Q: What does LDA give for ordered Si0.5Ge2.5N4 in R-3m, No. 166 (remark: doubtful: it includes the strain energy of another functional's geometry)?
A: The energy of mixing from Si3N4 and Ge3N4 in the Fd-3m structure is 0.568 meV/atom.